DFT results

Compound  Space group  Case  Functional  Result
tetragonal ordered Mg₀.₅Zn₀.₅O  P4/nmm, tetragonal  at a pressure of 3 GPa  DFT (PBEsol)  lowest optical phonon frequency at Γ (imaginary shown as negative) 123.8 cm⁻¹; average lattice thermal conductivity at room temperature 15.83 W/(m·K); κ_lat ⊥ c at room temperature 17.66 W/(m·K); c-axis κ_lat at room temperature 12.16 W/(m·K); Tr(κL)/3 at room temperature with zero isotopic mass variance 16.16 W/(m·K)
2H-tungsten ditelluride  P6₃/mmc, hexagonal  -  r2SCAN+rVV10  lowest optical phonon frequency at Γ (imaginary shown as negative) 21.68 cm⁻¹